DFT results

At the r2SCAN+rVV10 level, Ti2Ta4Nb5 in P-1 (remark: 65% if the elements aren't told apart) shows a share of the equilibrium shape on its main form of face of 12 %.
According to DFT (r2SCAN), Fe6RhAl in P4/mmm, no. 123 (remark: 43% if the elements aren't told apart) has a share of the equilibrium shape on its main form of face of 26 %.
At the DFT (r2SCAN) level, Ni7Ir3 in C2/m, no. 12 (remark: 79% if the elements aren't told apart) shows a share of the equilibrium shape on its main form of face of 40 %.
At the DFT (r2SCAN) level, TaV5C3 in C2/m (remark: 32% if the elements aren't told apart) shows a share of the equilibrium shape on its main form of face of 19 %.
At the DFT (PBEsol) level, Ga2BiSb in I-42d, no. 122 (remark: 51% if the elements aren't told apart) shows a share of the equilibrium shape on its main form of face of 32 %.
According to DFT (r2SCAN), Ca2Ag3Ga in Cm, no. 8 (remark: 33% if the elements aren't told apart) has a share of the equilibrium shape on its main form of face of 17 %.
According to DFT (r2SCAN), Fe6Co in R-3m (remark: 29% if the elements aren't told apart) has a share of the equilibrium shape on its main form of face of 16 %.
According to DFT (r2SCAN), Fe14CoAl in Cmmm (remark: 40% if the elements aren't told apart) has a share of the equilibrium shape on its main form of face of 26 %.